First-principles data

crystal; space group; theory; remark; net magnetization [μB per atom]
AgNbO3; C2/m; DFT (r2SCAN); -; 0.0
CaHo2MgSe4; I4/mmm; DFT (r2SCAN); 4f moments left out; 0.0
orthorhombic Sc3SiS2; Immm; DFT (r2SCAN); -; 0.0
LuTaO4; P2/c; hybrid DFT (HSE06); -; 0.0
LaInBiN; P63mc; hybrid DFT (HSE06); -; 0.0
mixed-valence perovskite AuCsI3; -; r²SCAN+rVV10; -; 0.0
hexagonal PbHf3C2; P6_3/mmc; DFT (r2SCAN); -; 0.0
Na3Ba4AgTe3SeF4; Cm; r²SCAN+rVV10; -; 0.0
NaHf5Ta3Sb4S24; P312; DFT (r2SCAN); -; 0.0
tetragonal InCdHgAgSe4; I-4; r²SCAN+rVV10; -; 0.0
monoclinic Cr4GaSc3Co4O16; P2; DFT (r2SCAN); -; 0.0
triclinic Zn2HgSiS5; P1; r²SCAN+rVV10; -; 0.0
orthorhombic AlCd2AgS4; Pmn2_1; r²SCAN+rVV10; -; 0.0
hexagonal Cu3Li; P6_3/mmc; DFT-PBEsol; -; 0.0
monoclinic AlLa2N3; C2/c; r²SCANh; -; 0.0
rhombohedral ordered Sr0.5Ca1.5NF; R-3m; hybrid DFT (HSE06); -; 0.0
monoclinic AlPt2Rh2Ge3; Pm; DFT (r2SCAN); -; 0.0
tetragonal Ti2FeMnAcBa3O12; I4_1/amd; DFT (r2SCAN); -; 0.0
trigonal Zn2Bi6Te4Se2S5; P-3m1; r²SCAN+rVV10; -; 0.0
rhombohedral Fe6Mn2N9H; R3m; DFT (r2SCAN); -; 0.0
monoclinic Ru5H; C2/m; DFT (r2SCAN); -; 0.0
Zn2MoO4; P4122; DFT (r2SCAN); -; 0.0
triclinic Ti4N5; P-1; DFT (r2SCAN); -; 0.0
orthorhombic SnNiMn; Cmcm; DFT (r2SCAN); -; 0.0
monoclinic Al8Cu9Rh; P2/c; DFT (r2SCAN); -; 0.0
cubic PtHfAs; F-43m; DFT (r2SCAN); -; 0.0
rhombohedral SnCuI3; R-3; HSE06+D3; -; 0.0
monoclinic Sc2O2Te; P2_1/m; DFT (r2SCAN); -; 0.0
rhombohedral V2ScO4; R3m; DFT (r2SCAN); the magnetic order is undecided; 0.3
orthorhombic Ga2Zr3Ge3Te; Pmmn; DFT (r2SCAN); -; 0.0
monoclinic Ga2InFe2LiO8; P2/m; r²SCAN+U; -; 0.0
triclinic Ga2Mg3BaGe2O10Cl2; P-1; hybrid DFT (HSE06); -; 0.0